Simulation summary

| Compound | Symmetry | Theory | Remark | Mixing energy relative to Cu4InSb and Au4InSb in the F-43m structure [meV atom⁻¹] |
|---|---|---|---|---|
| CuAu3InSb | R3m, #160 | LDA | doubtful: it includes the strain energy of another functional's geometry | -16.09 |